Hf2BiKO6 [I-42m, no. 121] by DFT (PBE) (remark: doubtful: it includes the strain energy of another functional's geometry) => formation energy from the elements -2.7 eV per atom
Al5CuRu4 [P-6m2, no. 187] by DFT (PBEsol) => formation energy from the elements -0.4 eV per atom
ordered Ga0.5Al0.5As [C222, no. 21] by SCAN (remark: doubtful: it includes the strain energy of another functional's geometry) => formation energy from the elements -0.5 eV per atom
NiCoFe2 [P2/m, no. 10] by DFT-LDA => formation energy from the elements 0.0 eV per atom
GaCuRbN2 [P-4m2, no. 115] by DFT-LDA => formation energy from the elements 0.0 eV per atom
YAlN2 [P-6m2] by MACE-MPA-0 (machine-learned potential) => formation energy from the elements -1.1 eV per atom
SnHfPb2O6 [I4/m, no. 87] by DFT (PBEsol) => formation energy from the elements -2.1 eV per atom
Al2GaB3As6 [P3m1, no. 156] by MACE-MPA-0 (machine-learned potential) => formation energy from the elements 0.0 eV per atom
ZnK4PAs [R3m, no. 160] by DFT (PBEsol) => formation energy from the elements -0.4 eV per atom
Ta2ZrC3 [C2/m, no. 12], C2/m atomic arrangement with 50% mixed pairs by DFT (PBEsol) => formation energy from the elements -0.8 eV per atom
ordered In0.25Al0.75Sb0.25As0.75 [R3m, no. 160] by MACE-MPA-0 (machine-learned potential) => formation energy from the elements -0.3 eV per atom
AlB2Sb3 [Cmcm] by PET-OMat-S (machine-learned potential) (remark: doubtful: it includes the strain energy of another functional's geometry) => formation energy from the elements 0.8 eV per atom
PtRb2C2 [P-3m1, no. 164] by DFT (PBE) => formation energy from the elements -0.1 eV per atom
Ta2BiLuSe8 [Cm, no. 8] by DFT (PBE) => formation energy from the elements -0.7 eV per atom
Al3ZnNi3Fe [P4mm, no. 99] by WC => formation energy from the elements -0.5 eV per atom
GeSi3C3Sn [Pmm2, no. 25] by TPSS (remark: doubtful: it includes the strain energy of another functional's geometry) => formation energy from the elements 0.1 eV per atom
ordered Hf0.5Zr0.5O2 [P-4m2, no. 115] by r2SCAN meta-GGA => formation energy from the elements -3.8 eV per atom
Ba2TiNbS6 [P-3m1] by SevenNet-0 (machine-learned potential) => formation energy from the elements -1.6 eV per atom
Ca3Ag3AsP2 [P-6] by r2SCAN+rVV10 (remark: doubtful: it includes the strain energy of another functional's geometry) => formation energy from the elements -0.9 eV per atom
ZnAg2SiS4 [I-42m, no. 121] by SevenNet-0 (machine-learned potential) => formation energy from the elements -0.5 eV per atom
Ga3ScO6 [R3, no. 146] by r2SCAN meta-GGA => formation energy from the elements -2.5 eV per atom
TiO2 (titanium dioxide) [P6_422, no. 181] by MACE-MPA-0+D3(BJ) (machine-learned potential) => formation energy from the elements -3.1 eV per atom; vs expt.: TiO2 (phase not stated): formation enthalpy -944.7 kJ/mol (298 K)
Hf3Si3N8 [R-3m, no. 166] by PET-OMat-S+D3(BJ) (machine-learned potential) => formation energy from the elements -1.2 eV per atom
TaBiCl8 [P2, no. 3] by PET-OMat-S+D3(BJ) (machine-learned potential) => formation energy from the elements -1.5 eV per atom